Ti₂Ni₂Zn in Immm, #71 was studied in r²SCAN, where its electron occupation of the 3d subshell per titanium atom equals 3.0, its EF-referenced center of mass of the occupied Ti 3d partial DOS equals -2.02 eV, its electron occupation of the 3d subshell per nickel atom equals 8.8, its EF-referenced center of mass of the occupied Ni 3d partial DOS equals -2.71 eV, its electron occupation of the 3d subshell per zinc atom equals 9.9 and its EF-referenced center of mass of the occupied Zn 3d partial DOS equals -7.52 eV.
Within r²SCAN, Au₄Ga₂Sn in R-3m, #166 is found to have an electron occupation of the 5s subshell per tin atom of 1.6, an EF-referenced center of mass of the occupied Sn 5s partial DOS of -7.33 eV, an electron occupation of the 5p subshell per tin atom of 2.8 and an EF-referenced center of mass of the occupied Sn 5p partial DOS of -3.47 eV.